amorphous InGaZnO₄ cooled from the melt at 270 K/ps, O atom (bonded to 2 In and 2 Zn; 3.74 Å from the defect) at interstitial H (charge -1; as a hydroxyl; nearest metals Ga at 2.5 Å, Zn at 2.6 Å, Zn at 2.7 Å, In at 2.7 Å and Zn at 2.8 Å) by LAK on r2SCAN geometries (remark: such values missed their lab check; a learned potential made the glass; it may ionize in a larger cell; metals trap two of the electrons, and in HSE06 such forms are almost never as stable as charge +1; includes a lasting rearrangement of the glass) -> ¹⁷O quadrupole coupling C_Q (eQV_zz/h) 2.68 MHz